| compound | symmetry | functional | heat of formation [eV atom⁻¹] |
|---|---|---|---|
| LaIr₂Si₂ | I4/mmm, no. 139 | DFT (PBEsol) | -1.07 |